A neutral vacancy on the scandium sublattice (14-fold site) in Sc₃Ru₄Si [P4/mmm, tetragonal] (periodic cell with 32 atoms) was studied in AM05, where its electronic density of states near the Fermi level (within about 0.4 eV) equals 0.868 states/eV per atom.
Within PBEsol, substitutional titanium on the scandium site (site 1 of 3) in Sc₃In₃AlN₇ [R3m, rhombohedral] (on 1 of 9 sublattice sites) is found to have a substitutional energy of 0.74 eV.
Within PBEsol, the (110) face of TaNbMoCr [F4̄3m, cubic] (8.9 Å thick film) is found to have a WF of 4.63 eV.
Within r2SCAN, SnGe3Si [Cm] is found to have a cell parameter a of 13.59 angstrom, a b of 4.104 angstrom and a c-axis lattice parameter of 10.05 angstrom.
Within PET-MAD-S 1.6 (machine-learned potential), Ir₈Pd [I4/mmm, tetragonal] is found to have a formation energy of 0.05 eV per atom.
Within r2SCAN, the (010) face of Cd₄HgS₃Se₂ [R3m, rhombohedral] (4.2 Å thick film) is found to have an ionization potential (IP) of 6.01 eV.
AuCu₃ [Pmmm, orthorhombic] was studied in r2SCAN, where its electronic density of states near the Fermi level (within about 0.4 eV) equals 0.283 states/eV per atom.
Within SevenNet-0 (machine-learned potential), substitutional lutetium on the scandium site (4-fold site) in Sc₂CrC₂ [C2/m, monoclinic] (on 1 of 12 sublattice sites) is found to have a substitutional energy of 0.36 eV.
Within PET-OMat-S (machine-learned potential), NiPtAl [Pnma] is found to have a compression modulus of 186 GPa.
The (100) face of Au₂Cu [Pnma, orthorhombic] (8.3 Å thick film) was studied in EAM (force field), where its surface energy γ equals 1.57 J/m².
The (100) face of TiTaCu [P4/nmm, tetragonal] (4.8 Å thick film) was studied in optB88-vdW (remark: doubtful: it includes the strain energy of another functional's geometry), where its surface energy γ equals 2.26 J/m².
The (010) surface of RhZn2Ga [P21/m] (8.3 Å film) was studied in r2SCAN, where its electronic density of states near the Fermi level (within about 0.2 eV) equals 0.436 states/eV per atom.
Within MS-B86bl, a neutral vacancy on the titanium sublattice (next to 1 Al, 12 Mn and 3 Ti) in Ti₃Mn₈Al [P3m1, trigonal] (periodic cell with 36 atoms) is found to have an electronic density of states near the Fermi level (within about 0.4 eV) of 1.038 states/eV per atom.
The (101̄1) face of AlB2-type YB₂ (20.5 Å thick film) was studied in LDA (remark: doubtful: it includes the strain energy of another functional's geometry), where its surface energy γ equals 2.02 J/m².
Within MS-B86bl, Zr₃CoBi [P2₁/m, monoclinic] is found to have an electronic density of states near the Fermi level (within about 0.2 eV) of 0.828 states/eV per atom.
Within PBEsol, PdPt3Ge2 [Pmc21] is found to have a compression modulus of 197 GPa.
Within r2SCAN+rVV10, a neutral vacancy on the oxygen sublattice (next to 1 Co and 1 Ge) in Sr₂CoGe₂O₇ [P4̄2₁m, tetragonal] (periodic cell with 48 atoms) is found to have a total magnetic moment per cell of 12 μB and a maximum spin magnetic moment on a single atom of 2.549 μB.
Substitutional cadmium on the tin site in 4H-SnS₂ [P6₃mc, hexagonal] (on 1 of 18 sublattice sites) was studied in rev-vdW-DF2 (remark: doubtful: the moment doesn't fit the electron count, so bands are partly filled on this k-mesh), where its total magnetic moment per cell equals 0.507 μB and its maximum spin magnetic moment on a single atom equals 0.046 μB.
Rb2ZrBr6 [Fm-3m] was studied in PBEsol, where its cell volume per atom equals 33.2 A^3/atom.
Within optB88-vdW, a neutral Ga-on-P antisite in GaAlPSb [P2/m] (32-atom cell) (remark: doubtful) is found to have a total magnetic moment per cell of 0.184 μB and a maximum spin magnetic moment on a single atom of 0.020 μB.
Within BEEF-vdW, substitutional carbon on the nitrogen site (site 1 of 4) in Ta₃Nb₅N₈ [P6̄m2, hexagonal] (with 12.5% carbon) is found to have an electronic density of states near the Fermi level (within about 0.4 eV) of 0.241 states/eV per atom.
Within r2SCAN, a neutral vacancy on the sulfur sublattice in PdNi₂S₄ [I4₁/amd, tetragonal] (periodic cell with 28 atoms) is found to have an electronic density of states near the Fermi level (within about 0.4 eV) of 0.481 states/eV per atom.
The (010) face of YRh₂Bi₂ [Pmmn, orthorhombic] (4.7 Å thick film) was studied in TM (remark: doubtful: it includes the strain energy of another functional's geometry), where its surface energy γ equals 0.94 J/m².
Cu substituting for Ni (site 3 of 3) in CoPdNi6 [Cmmm] (1 in 24) was studied in r2SCAN, where its cell parameter a equals 5.034 angstrom, its b equals 7.062 angstrom, its c-axis lattice parameter equals 5.052 angstrom, its mean dopant–neighbour distance over the 12 closest atoms equals 2.510 angstrom and its relative change in volume per atom equals 0.252 %.